crystal & case & functional & remark & result \\
\hline
antipolar Pbca Hf0.5Zr0.5O2 (011) slab in vacuum (3 cation layers) & indexing cell: 10.0 × 5.2 × 5.1 Å, cation order: alternating Hf/Zr planes, adsorbates: none & r2SCAN+rVV10 & this method missed its lab check; the film left that phase as it relaxed, and what it became depends on the search & relative change in interlayer spacing from the bulk value for cation layers 1 and 2 (layer 1 at the face with the higher vacuum level) -18.9 %; relative change in interlayer spacing from the bulk value for cation layers 2 and 3 (layer 1 at the face with the higher vacuum level) -1.1 % \\
polar o-phase (Pca21) HfO2 (101) film with 8 layers of metal ions and vacuum on both sides & polar axis [001], coverage of 3 H2O per 36 Å² on each face, with 1 H⁺ per 36 Å² shifted from the positive face to the negative face & r2SCAN+rVV10 & not checked against measurements & bulk-referenced out-of-plane strain between cation planes 1 and 2 (labeled from the face with positive bound polarization charge) -6.5 %; bulk-referenced out-of-plane strain between cation planes 2 and 3 (labeled from the face with positive bound polarization charge) 2.5 %; bulk-referenced out-of-plane strain between cation planes 3 and 4 (labeled from the face with positive bound polarization charge) 0.0 %; bulk-referenced out-of-plane strain between cation planes 4 and 5 (labeled from the face with positive bound polarization charge) -0.4 %; bulk-referenced out-of-plane strain between cation planes 5 and 6 (labeled from the face with positive bound polarization charge) 0.0 %; bulk-referenced out-of-plane strain between cation planes 6 and 7 (labeled from the face with positive bound polarization charge) 0.4 % \\
a free-standing (010) film of 6 cation layers cut from polar orthorhombic (Pca21) ZrO2 & polar axis c, at -3% biaxial strain, bare & r2SCAN+rVV10 & this method missed its lab check & relative change in interlayer spacing from the bulk value for cation layers 1 and 2 (layer 1 at the face with the higher vacuum level) 11.3 %; relative change in interlayer spacing from the bulk value for cation layers 2 and 3 (layer 1 at the face with the higher vacuum level) 0.4 %; relative change in interlayer spacing from the bulk value for cation layers 3 and 4 (layer 1 at the face with the higher vacuum level) -0.2 %; relative change in interlayer spacing from the bulk value for cation layers 4 and 5 (layer 1 at the face with the higher vacuum level) 0.0 %; relative change in interlayer spacing from the bulk value for cation layers 5 and 6 (layer 1 at the face with the higher vacuum level) 9.7 % \\